formula; space group; theory; remark; result
tetragonal TaSbO₅; I4mm; DFT (PBEsol); -; average electron effective mass 0.93 m0
cubic MnTiSr₂O₆; Fm-3m; DFT (PBE); -; computed electronic band gap 0.9 eV
tetragonal tungsten diarsenide (WAs₂); I4/mmm; PBE+D3(BJ); doubtful; average band velocity magnitude at E_F 5.398 10⁵ m/s
monoclinic AgLi₂H₃; C2/m; HSE06@PBE; -; computed electronic band gap 1.8 eV